Computed values

* baddeleyite (ZrO2), Ta_Zr-C_O complex, charge 0, spin 1/2, on the O site with 4 Zr at a mean 2.21 Å, about C1 symmetry, nucleus: Zr with 6 O at 2.04 to 2.31 Å and 1 C at 2.25 Å, 2.25 Å from the atom with the most spin: DD-PBE0 on HSE06 geometries (remark: hardly checked against measurements for such a metal; this charge is never the stable one; the isotropic part is numerically unsure by about 3 MHz; the isotropic part lacks core polarization) ⁹¹Zr Fermi contact term A_iso -27.3 MHz
* HfZrO4 (space group Pc), S_O defect, polar orthorhombic phase, Hf and Zr in alternate (001) planes, charge +3, spin 1/2, on the O site with 2 Hf and 1 Zr at a mean 2.11 Å, about C1 symmetry, nucleus: Zr with 7 O at 1.97 to 2.37 Å, 4.38 Å from the atom with the most spin: r²SCAN on HSE06 geometries (remark: this charge is never the stable one; the isotropic part is numerically unsure by about 3 MHz; the isotropic part lacks core polarization; in a test radical the isotropic part was over 25% off the all-electron value) ⁹¹Zr Fermi contact term A_iso -4.62 MHz
* zircon (ZrSiO4), Va_Zr-F_O complex, charge 0, spin 1/2, about C1 symmetry, nucleus: Zr with 8 O at 1.98 to 2.41 Å, 2.41 Å from the atom with the most spin: DD-PBE0 on HSE06 geometries (remark: this charge is never the stable one; the isotropic part is numerically unsure by about 3 MHz; the isotropic part lacks core polarization) ⁹¹Zr Fermi contact term A_iso 7.32 MHz